Calculated properties

Task: estimate the the study of a defect in HSE06 (on r2SCAN's structures) result for F incorporated on the O sublattice in Zn₄Be₃Ge₃O₁₂S (space group P4̄3n).
Answer: depth of the defect donor level from the conduction band edge (HSE06 hybrid functional) 0.96 eV, HSE06 defect acceptor level above the VBM 4.09 eV and HSE06 ionization energy of the deepest defect level, measured from the nearer band edge 0.96 eV

Task: estimate the the study of a defect in HSE06 (with r2SCAN's lattice and size correction) result for P on S's site in MgCdBe2S4 (space group P21).
Answer: depth of the defect donor level from the conduction band edge (HSE06 hybrid functional) 2.84 eV, HSE06 defect acceptor level above the VBM 1.35 eV and HSE06 ionization energy of the deepest defect level, measured from the nearer band edge 1.35 eV

Task: estimate the the study of a defect in HSE06 (with r2SCAN's lattice and size correction) result for interstitial H in LiNbO2 (space group P63/mmc).
Answer: depth of the defect donor level from the conduction band edge (HSE06 hybrid functional) 0.84 eV, HSE06 defect acceptor level above the VBM 1.97 eV, HSE06 ionization energy of the deepest defect level, measured from the nearer band edge 0.84 eV and H⁺ interstitial formation energy at the valence band edge with respect to gas-phase H₂ (HSE06 hybrid functional) 1.81 eV

Task: estimate the the study of a defect in HSE06 (with r2SCAN's lattice and size correction) result for Ni on Si's site in CuAlSi2N4 (space group Pc).
Answer: depth of the defect donor level from the conduction band edge (HSE06 hybrid functional) 3.56 eV, HSE06 defect acceptor level above the VBM 0.57 eV and HSE06 ionization energy of the deepest defect level, measured from the nearer band edge 1.82 eV

Q: What does a hydrogen-like model (on r2SCAN's band mass) give for a N-site vacancy in LiZnN (space group F4̄3m) (remark: a hydrogen-like estimate)?
A: The depth of the defect donor level from the conduction band edge (HSE06 hybrid functional) is 0.01 eV.

Q: What does the study of a defect in HSE06 (with r2SCAN's lattice and size correction) give for interstitial H in CuHgSeBr (space group Pmma)?
A: The depth of the defect donor level from the conduction band edge (HSE06 hybrid functional) is 0.72 eV, the HSE06 defect acceptor level above the VBM is 1.08 eV, the HSE06 ionization energy of the deepest defect level, measured from the nearer band edge is 0.72 eV and the H⁺ interstitial formation energy at the valence band edge with respect to gas-phase H₂ (HSE06 hybrid functional) is 0.78 eV.

Task: estimate the the study of a defect in HSE06 (with r2SCAN+rVV10's lattice and size correction) result for Sb incorporated on the Te sublattice in wurtzite MgTe.
Answer: depth of the defect donor level from the conduction band edge (HSE06 hybrid functional) 2.59 eV, HSE06 defect acceptor level above the VBM 1.10 eV and HSE06 ionization energy of the deepest defect level, measured from the nearer band edge 1.10 eV

Q: What does the study of a defect in HSE06 (with r2SCAN's lattice and size correction) give for H in an interstitial position in Ag₂S (space group Cmcm)?
A: The depth of the defect donor level from the conduction band edge (HSE06 hybrid functional) is 0.57 eV, the HSE06 defect acceptor level above the VBM is 1.48 eV, the HSE06 ionization energy of the deepest defect level, measured from the nearer band edge is 0.57 eV and the H⁺ interstitial formation energy at the valence band edge with respect to gas-phase H₂ (HSE06 hybrid functional) is 0.48 eV.

Task: estimate the a hydrogen-like model (on r2SCAN's band mass) result for an O-site vacancy in HgTiO₃ (space group C2/m) (remark: a hydrogen-like estimate).
Answer: depth of the defect donor level from the conduction band edge (HSE06 hybrid functional) 0.02 eV and energy distance from the anion vacancy's deepest charge transition level to the closer band edge with the HSE06 hybrid functional 0.07 eV

Q: What does the study of a defect in HSE06 (with r2SCAN+rVV10's lattice and size correction) give for interstitial H in AgCu2TaTe4 (space group P-42m)?
A: The depth of the defect donor level from the conduction band edge (HSE06 hybrid functional) is 1.42 eV, the HSE06 defect acceptor level above the VBM is 0.72 eV, the HSE06 ionization energy of the deepest defect level, measured from the nearer band edge is 0.72 eV and the H⁺ interstitial formation energy at the valence band edge with respect to gas-phase H₂ (HSE06 hybrid functional) is 1.73 eV.

Q: What does the study of a defect in HSE06 (with r2SCAN+rVV10's lattice and size correction) give for P incorporated on the S sublattice in (As₄S₅)(S₈)₃ (space group P1)?
A: The depth of the defect donor level from the conduction band edge (HSE06 hybrid functional) is 2.87 eV, the HSE06 defect acceptor level above the VBM is 2.14 eV and the HSE06 ionization energy of the deepest defect level, measured from the nearer band edge is 1.10 eV.

Q: What does the study of a defect in HSE06 (with r2SCAN+rVV10's lattice and size correction) give for a S-site vacancy in Sb₂As₂OSe₂S₃ (space group P1̄)?
A: The depth of the defect donor level from the conduction band edge (HSE06 hybrid functional) is 1.78 eV and the energy distance from the anion vacancy's deepest charge transition level to the closer band edge with the HSE06 hybrid functional is 0.74 eV.